DFT results

Q: What does DFT-PBEsol give for HgPb2SnS4 (space group P2/m)?
A: The density is 7.540 g/cm³, the average distance from each atom to its closest neighbor is 2.834 Å, the a is 7.030 Å, the unit-cell edge length b is 4.065 Å, the lattice constant c is 7.070 Å and the interaxial angle β in the conventional cell is 110.0 deg.